cubic AlAs, zinc-for-aluminum substitution; HSE; closest zinc–arsenic distance, charge state 0: 2.44 Å; Zn dopant offset from the lattice site at q = 0: 0.05 Å; closest zinc–arsenic distance, charge state -1: 2.46 Å; Zn dopant offset from the lattice site at q = -1: 0.00 Å
cubic ordered In0.75Al0.25As (space group P-43m), zinc-for-aluminum substitution, chemically ordered alloy; DD-RSH-CAM; closest zinc–arsenic distance, charge state -1: 2.48 Å; Zn dopant offset from the lattice site at q = -1: 0.01 Å
CuAu-ordered Ga0.5Al0.5As (space group P-4m2), zinc in an interstitial position, chemically ordered alloy; DD-RSH-CAM; closest zinc–arsenic distance, charge state +2: 2.50 Å; closest zinc–arsenic distance, charge state +1: 2.53 Å; closest zinc–aluminum distance, charge state 0: 2.57 Å
α-As2Te3, zinc in an interstitial position; DD-RSH-CAM; closest zinc–arsenic distance, charge state +2: 2.49 Å; closest zinc–arsenic distance, charge state 0: 2.47 Å